First-principles data

Crystal, Space group, Functional, Result, experiment
C12H8Cl2CoN4S2, P-1, HSE06, theoretical minimum direct energy gap 2.82 eV, -
C18H14CuN8O8S2, P-1, HSE06, theoretical minimum direct energy gap 2.75 eV, -
Sr2CoC4, P-1, r2SCAN, theoretical minimum direct energy gap 0.64 eV, -
C14H8AsF8N3S, C2/c, r2SCAN+rVV10, theoretical minimum direct energy gap 1.49 eV, -
ZrO(SeO4), C2/c, HSE06, theoretical minimum direct energy gap 4.52 eV; bandgap calculated with spin–orbit coupling (SOC) 4.50 eV, -
Zn2Ti2SnO7, Cmcm, HSE06, theoretical minimum direct energy gap 3.69 eV; bandgap calculated with spin–orbit coupling (SOC) 3.51 eV; theoretical minimum direct band gap with spin-orbit coupling 3.68 eV, -
Al2S3, C2/m, r2SCAN, theoretical minimum direct energy gap 2.35 eV, "Al2S3 (α, P61): band gap 4.1 eV (300 K)"
Rb2N2Se, C2/c, r2SCAN+rVV10, theoretical minimum direct energy gap 1.84 eV, -
Sn2TeSe3, Pm, HSE06, theoretical minimum direct energy gap 0.59 eV; bandgap calculated with spin–orbit coupling (SOC) 0.35 eV; theoretical minimum direct band gap with spin-orbit coupling 0.51 eV, -
cubic rubidium hexaiodostannate, -, HSE06, theoretical minimum direct energy gap 0.68 eV; bandgap calculated with spin–orbit coupling (SOC) 0.54 eV; theoretical minimum direct band gap with spin-orbit coupling 0.54 eV, -
Sr2BeUS5, Cmc21, r2SCAN, theoretical minimum direct energy gap 0.63 eV; bandgap calculated with spin–orbit coupling (SOC) 0.30 eV, -
KAgTiTe3, P21/m, r2SCAN+rVV10, theoretical minimum direct energy gap 0.13 eV; bandgap calculated with spin–orbit coupling (SOC) 0.00 eV, -
Na2Mg2WO6, C2/m, HSE06, theoretical minimum direct energy gap 4.83 eV; bandgap calculated with spin–orbit coupling (SOC) 4.74 eV; theoretical minimum direct band gap with spin-orbit coupling 4.77 eV, -
Na6MgH8, Fm-3m, HSE06, theoretical minimum direct energy gap 4.84 eV; bandgap calculated with spin–orbit coupling (SOC) 4.65 eV, -
AgBi2O4, P4/ncc, r2SCAN, theoretical minimum direct energy gap 0.70 eV; bandgap calculated with spin–orbit coupling (SOC) 0.59 eV, -
C9H12Cl2CuN4, P-1, HSE06, theoretical minimum direct energy gap 3.26 eV, -